Calculated properties

Crystal, Space group, System, Theory, Remark, Quadrupole coupling eQVzz/h of ¹⁷O [MHz], Net spin on the atom (in its Voronoi cell) [electrons]
alpha-quartz O₂Si, "P3₂21, No. 154", "vacancy–H complex (V_O–Hᵢ), charge 0, spin 1/2, about C1 symmetry, nucleus: O with 2 Si at 1.62 to 1.63 Å, 1.63 Å from the atom with the most spin", r2SCAN on HSE06 geometries, this charge is never the stable one, -4.53, 0.068